DFT results

compound, case, theory, "distance from the Na atom to its nearest neighbour, C (charge +1) [Å]"
β-silicon carbide, Naᵢ, DD-RSH-CAM, 1.98